{"formula": "β-tin Si", "sg": "I41/amd", "xc": "LAK", "calculated band gap [eV]": 0.00, "lab value": "Si (phase not stated): band gap = 1.1 eV (indirect, bulk)"}